Calculated properties

PBEsol+SOC predicts that Cu3Au-type ZnPt3 has a phonon energy below which half of the resistivity at 77 K lies of 11 meV.
r2SCAN gives CsCl-type CdLu in Pm-3m, cubic a phonon energy below which half of the resistivity at 77 K lies of 10 meV.